Computed values

crystal	case	functional	remark	Fermi contact term for ⁶⁹Ga [MHz]	axial hyperfine coupling constant b of ⁶⁹Ga (with A∥ = a + 2b) [MHz]
α-GaN	nearest-neighbor Ca_Ga–Ca_Ga pair, charge -1, spin 1/2, about Cs symmetry, nucleus: Ga with 4 N at 1.93 to 1.95 Å, 4.66 Å from the atom with the most spin, mean of 2 alike	PBEsol on HSE06 geometries	the isotropic part lacks core polarization	-8.96	2.31